DFT results

r²SCAN+U+rVV10 gives CsCu5O3 in P-3m1 a volume per atom of 17 Å3/atom.
DFT-r2SCAN gives Zn3W3O8 in P213 a bulk modulus of 213 GPa.
DFT-r2SCAN gives the (0 0 1) K2NiF4-type distrontium ruthenate surface (remark: on (001), next to O and Sr) an energy barrier for dissociating gaseous H2 on the surface (r²SCAN) of 0.1 eV, an activation barrier Ea for H2(ads) dissociation calculated with the r2SCAN functional of 0.27 eV, a transition-state (TS) energy for H2 splitting at the r2SCAN level of 0.10 eV and a H2 dissociated-state energy with the fragments next to each other (r2SCAN meta-GGA) of 0.09 eV.
r²SCAN+D4 gives Mo7S13 in Pmn21 a volume per atom of 18 Å3/atom.
r²SCAN+U gives Sr4U2O9 in P21/c a formation enthalpy of -3.5 eV per atom. When Sr2UO4.5 (alloy) is measured, the formation enthalpy is -2494 kJ/mol (298.15 K, solution calorimetry).
r²SCAN+rVV10 predicts that Ra3SnSi3Se in Cm has a magnetic moment of 0.0 μB/atom.
DFT-HSE06 gives rock-salt barium sulfide a calculated direct band gap of 3.28 eV and a bandgap calculated with spin–orbit coupling (SOC) of 3.09 eV. Experiment gives BaS (Fm-3m) a smallest direct gap of 3.94 eV (NaCl structure, 2 K, at X) and a band gap of 3.8 eV (rock salt, indirect).
DFT-r2SCAN predicts that MnSiTe3 in P-31c has a G of 13 GPa and an elastic modulus of 36 GPa.
DFT-HSE06 predicts that Ca3Cu12BeO16 in Fmm2 has a highest magnetic moment on any atom of 0.68 μB, a saturation magnetization of 0.00 T and an energy gain of the FM state over the most stable alternative spin configuration of -42.2 meV per magnetic atom.
r²SCAN+rVV10 gives NaBeSi3P5 in C2/c an area-weighted mean surface energy from the Wulff construction of 0.78 J m⁻², a fractional area of the dominant set of symmetry-equivalent faces on the Wulff polyhedron of 51 %, a Wulff shape flatness of 2.05, an elongation of the Wulff shape of 1.06, a Wadell sphericity of the Wulff polyhedron of 0.82 and an E_f of a 5 nm nanoparticle of -0.258 eV per atom.
DFT-HSE06 gives NdAgCl4 in P3 (remark: 4f levels left out) a calculated bandgap of 4.9 eV.
r²SCAN+rVV10 gives Cu3ZnScTe4 in P-43m a calculated bandgap of 1.3 eV.
DFT-r2SCAN gives NaY7C4 in P-6m2 (remark: the magnetic order is undecided) a magnetic moment of 0.0 μB/atom.
DFT-r2SCAN predicts that CuMnS2 in I-42d has a calculated density of 4.00 g cm⁻³, a formation energy ΔEcp relative to the most competing phases of 14 meV per atom, a cohesive energy of 3.95 eV per atom and a DOS at EF of 0.45 per eV per atom.
DFT-HSE06 predicts that thortveitite-type indium disilicate has a formation enthalpy of -2.4 eV per atom.
r²SCAN+rVV10 gives Ga4Al5Sb9 in P3m1 a formation enthalpy of -0.2 eV per atom.
r²SCAN+rVV10 predicts that the (01-14) Ca3Sn2GeTe6 surface in P-3m1 has an E_surf of 0.4 J m⁻².
RPA, on RPBE's structures gives the (0 0 1) Ta2Ru3 surface in I4/mmm (sites: 1) a ΔE_H* (RPA) of -0.37 eV.
r²SCANh gives Ba14AcBi7In6O42 in R-3 a magnetic moment of 0.0 μB/atom.
DFT-r2SCAN gives Ti3Si2B2 in P-6m2 a magnetic moment of 0.0 μB/atom.
DFT-PBEsol predicts that Sc2CF in I41/amd has a G of 91 GPa and an elastic modulus of 219 GPa.
DFT-r2SCAN gives the (2 1 0) RhIrP surface in P4/nmm a WF of 4.7 eV.
DFT-HSE06 predicts that GdNb2O6 in P-1 has a calculated bandgap of 1.4 eV.
DFT-r2SCAN predicts that the (1 0 0) IrSiP3 surface in Pc (remark: may be polar) has an E_surf of 1.4 J m⁻².